First-principles data

Ba₅Ta₄O₁₅ in P-3m1, trigonal, phosphorus substituting for oxygen (P_O) (site 1 of 3), substituted fraction x = 1/15 / r2SCAN+D3(BJ) / computed energy of the lowest unoccupied state relative to the highest occupied state 0.000 eV
delafossite AgInO₂ in R-3m, rhombohedral, (10-10) surface plane, 3.8 Å thick film / r2SCAN meta-GGA / workfunction 5.43 eV
ScMnFeB2 in I-4m2, neutral B vacancy, 25-atom cell / GGA-PBEsol / greatest distance moved by any host atom 0.339 Å
PbCdZn₆Se₈ in P-42m, tetragonal / r2SCAN meta-GGA / computed largest energy gap near the Fermi level 0.626 eV / computed energy of the lowest unoccupied state relative to the highest occupied state 0.626 eV
Zr₂TiGa₂ in C2/m, monoclinic, tantalum substituting for titanium (Ta_Ti), substituted fraction x = 1/7 / GGA-PBEsol / energy of substitution 0.49 eV
HgAl₂S₄ in I-4, tetragonal, silicon substituting for aluminum (Si_Al) (site 1 of 2), substituted fraction x = 1/10 / HSE06 hybrid DFT / computed largest energy gap near the Fermi level 2.715 eV / computed energy of the lowest unoccupied state relative to the highest occupied state 0.000 eV
KLiMgO2 in C2/m, neutral O vacancy (5-fold site), 30-atom cell, from the pure elements / HSE06 hybrid DFT (remark: doubtful: it includes the strain energy of another functional's geometry) / defect formation enthalpy ΔHf 6.55 eV
TaTiV3W in R3m / r2SCAN meta-GGA / theoretical density 10.20 g/cm^3 / ⟨dNN⟩ 2.676 Å / average distance from Ta to its 16 nearest neighbors 3.005 Å / average distance from Ti to its 16 nearest neighbors 3.005 Å
La2Pd2In in P4/mbm / r2SCAN-L / electronic DOS in a window of about ±0.4 eV centered on the Fermi energy 0.671 states/eV per atom
MoPd₄ in R-3m, rhombohedral, (10-11) surface plane, 9.5 Å thick film / r2SCAN meta-GGA / ⟨dNN⟩ 2.669 Å / film thickness t from the outermost nuclear positions 8.924 Å / closest atom–atom distance 2.584 Å
NbMoS3Se in Cm, sheet, 2 layers / r2SCAN+D3(BJ) / magnetization M 0.03 μB per atom
CsBeBr₃ in Cmc2₁, orthorhombic, (010) surface plane, 21.4 Å thick film / GGA-PBEsol (remark: doubtful: the cells may differ in a second way, such as a distortion that only some of them made, so their differences needn't come from the stated change) / ionisation energy 6.38 eV
NaLuSe2 in R-3m / HSE06 hybrid DFT / computed Eg^dir 3.973 eV
Ge2SeTe in Cm, (010) surface, 6.1 Å film / HSE06 hybrid DFT / CBM depth below vacuum 4.14 eV
Co₄ZnGa₃ in R-3m, rhombohedral, (10-10) surface plane, 3.5 Å thick film / GGA-PBEsol / electronic DOS in a window of about ±0.2 eV centered on the Fermi energy 0.998 states/eV per atom / spin polarization near the Fermi level -44.04 % / maximum site-projected spin moment 1.640 μ_B
Ru₂GaB in P2₁/m, monoclinic, silicon substituting for gallium (Si_Ga), substituted fraction x = 1/8 / r2SCAN meta-GGA / electronic DOS in a window of about ±0.4 eV centered on the Fermi energy 0.394 states/eV per atom